1. (001)-oriented orthorhombic BiMnO3 surface, 10.8 Å thick film: PET-OMat-S (machine-learned potential) γ_surf 0.69 J/m²
2. wolframite-type InVO4 [P2/c], Hg on the In site, 1 of 4 replaced: PBEsol (remark: doubtful: the moment doesn't fit the electron count, so bands are partly filled on this k-mesh) total spin magnetic moment of the cell 0.585 Bohr magnetons, maximum spin magnetic moment on a single atom 0.078 Bohr magnetons
3. yttrium copper manganese germanide YCuMnGe2 [I-4m2], neutral Cu vacancy, 25-site supercell: PBEsol+DMFT largest paramagnetic-state d-shell local moment at long times 3.215 Bohr magnetons, instantaneous d-shell moment (maximum over sites) 3.423 Bohr magnetons
4. Y-Co-Ga compound Y2Co2Ga [Cmmm], (100) slab, 3.7 Å thick film: PBEsol magnetic moment 0.13 Bohr magnetons per atom
5. Hf-Fe-Co-Ga compound HfFeCoGa [F-43m], Zn on the Ga site, 1 of 8 replaced: PBEsol substitutional energy 0.96 eV
6. Hf-Cr-Mn compound Hf2CrMn3 [R-3m]: MS-PBEl (remark: doubtful) DOS near EF (about ±0.4 eV) 0.737 states/eV per atom, spin polarisation of the electronic states near the Fermi level 6.20 %, maximum spin magnetic moment on a single atom 1.762 Bohr magnetons
7. Sc2C [P-3m1], Mg substituting for Sc, 1 in 18: MS1 DOS near EF (about ±0.4 eV) 0.658 states/eV per atom
8. RaCoTeO6 [P312], neutral interstitial Cu, pure-element reservoirs, 27-atom supercell: PBEsol energy of formation 1.38 eV
9. Ba-Zn-Ga compound Ba3Zn3Ga [P-1]: r2SCAN DOS near EF (about ±0.4 eV) 0.789 states/eV per atom
10. (010)-oriented LaHS2 surface [P21/m], 13.2 Å thick film: optB88-vdW electron affinity (EA) 3.03 eV
11. scandium hafnium nitride ScHf2N3 [P-3m1], (10-10) slab, 13.7 Å thick film: SOGGA (remark: doubtful: it includes the strain energy of another functional's geometry) γ_surf 3.41 J/m²
12. Ru-Pt compound Ru5Pt3 [C2/m]: PBEsol atomic volume 13.9 A^3/atom
13. Sr2GeO4 [I4/mmm], neutral interstitial H, 35-site supercell: PBEsol greatest distance moved by any host atom 0.281 Å
14. Mn-Fe compound MnFe3 [P63/mmc], (0001) slab, 5.8 Å thick film: HSE06 magnetic moment 3.36 Bohr magnetons per atom
15. gallium aluminum nitride GaAlN2 [Pna21], (010) slab, 15.7 Å thick film: r2SCAN γ_surf 2.26 J/m²
16. barium tin nitride Ba3SnN [P63/mmc], (11-20) slab, 7.6 Å thick film: rev-vdW-DF2 DOS near EF (about ±0.2 eV) 0.947 states/eV per atom